Computed values

| compound | space group | method | result |
|---|---|---|---|
| orthorhombic CuHg<sub>2</sub>AlTe<sub>4</sub> | P222<sub>1</sub> | hybrid DFT (HSE06) | calculated minimum direct band gap 0.83 eV; mass per unit volume 6.64 g/cm^3; E<sub>hull</sub> (compound itself excluded from the hull) 16 meV per atom |
| cubic manganese orthogermanate (Mn<sub>2</sub>GeO<sub>4</sub>) | Fd-3m | r2SCAN+U | V/N 11.2 Å^3/atom |